Computed values

rev-vdW-DF2 run on Mo(CH3)F5(ads) → MoF5(ads) + CH3(ads) on Mo(321) (remark: further bonds break past the saddle) finished: Mo-C distance in the transition state (breaking bond) = 2.50 Å, magnitude of the transition state's imaginary frequency (rigid slab) = 35 cm-1, net Bader charge on the adsorbate in the transition state = -1.82 e, zero-point correction to the forward barrier = -0.01 eV